Simulation summary

* layer of adsorbed CH3C(NCH3)2 on the Al/Ni-terminated NiAl(110) slab, 1.64 nm² cell, Me-amd: N,N'-dimethylacetamidinate: rev-vdW-DF2 (remark: the surface itself rearranges; at best metastable in rev-vdW-DF2; a forced packing, past saturation) work function (4.9 per nm²) 2.66 eV, mean Bader charge per adsorbate (4.9 per nm²) -0.81 e
* tungsten (space group Im-3m), free-standing 1.19 nm thick (111) film, 13-atomic-layer-thick film: r²SCAN (remark: this method missed its lab check on elements' work functions) work function 4.16 eV
* bare Mo(110), inhibitor layer of hexafluoroacetylacetone (enol) (bound by Hhfac → C5HO2F6* + ½ H2), 1.54 nm² cell, 0.7 molecules per nm²: r2SCAN+rVV10 work function 4.93 eV
* molybdenum disilicide (space group I4/mmm), free-standing 1.13 nm thick (110) film, 5 atomic planes, ordered array of 5.6 O adatoms per nm² on the upper surface: r²SCAN (remark: this method missed its lab check on elements' work functions) work function (mean of the top and bottom faces) 4.34 eV